According to r2SCAN+SOC, TaW2Mo (space group Immm) has a volume of 16.3 Å³ per atom.
According to r2SCAN+SOC, ordered Sc3As2Te0.5S0.5 (space group C2/m) has a volume of 20.8 Å³ per atom.
According to rMS-RPBEl, Hf6In2N (space group Fm-3m) has a volume of 19.4 Å³ per atom.
According to SevenNet-0 (machine-learned potential), Ag4Cu3Al (space group R3m) has a volume of 15.6 Å³ per atom.